[hybrid DFT (HSE06)] LuZn2 (Imma), (110) surface, 3.7 Å film: work function = 3.45 eV
[hybrid DFT (HSE06)] InAl2C(10-10) surface (P63/mmc, no. 194), d_slab = 5.4 Å: density of states within about 0.2 eV of the Fermi energy = 0.234 states/eV per atom
[r2SCAN-L] BaW2O6 (C2/m, no. 12), Cs_{Ba} center, 1 out of 4 (remark: doubtful: it includes the strain energy of another functional's geometry): energy of substitution = 4.38 eV
[DFT-PBEsol] LaAu4ZnAl2 (R-3m, no. 166), Sn_{Zn} center, 1 out of 4 (remark: doubtful): energy of substitution = 0.95 eV
[hybrid DFT (HSE06)] beta-cobalt pyroarsenate(110) surface, d_slab = 14.9 Å (remark: doubtful: the cells may differ in a second way, such as a distortion that only some of them made, so their differences needn't come from the stated change): E_vac − E_CBM = 4.10 eV
[DFT-PBEsol] CsGaSe2 (C2/c, no. 15), Bi_{Se} center, 1 out of 16: calculated HOMO-LUMO gap = 0.537 eV
[HISS] In2Ga2BAs5 (I-4m2, no. 119): me* = 0.08 mₑ
[r2SCAN+rVV10] MnCoNiSe3 (P21/m, no. 11), sheet, layer count 1 (remark: doubtful): density of states within about 0.2 eV of the Fermi energy = 0.459 states/eV per atom, spin polarization near the Fermi level = 52.49 %, maximum spin magnetic moment on a single atom = 3.795 μB
[hybrid DFT (HSE06)] Co4AgSe8 (I-4m2, no. 119), neutral V_{Se} center (3-fold site), supercell size: 26 atoms: density of states within about 0.4 eV of the Fermi energy = 0.312 states/eV per atom
[DFT (r2SCAN)] Zr3W3Al2C4 (P3m1, no. 156): length of lattice vector a = 3.146 Å, length of lattice vector c = 19.18 Å
[DFT-PBEsol] Ru2IrCuAl2 (P4/mmm, no. 123): cell volume per atom = 13.1 Å^3/atom
[hybrid DFT (HSE06)] ordered Cd0.125Hg0.125Zn0.75Se (P-42m, no. 111), neutral V_{Se} center (next to 1 Cd and 3 Zn), 32-atom host supercell, chemical potentials taken from the elemental phases (remark: doubtful: it includes the strain energy of another functional's geometry): formation enthalpy = 3.25 eV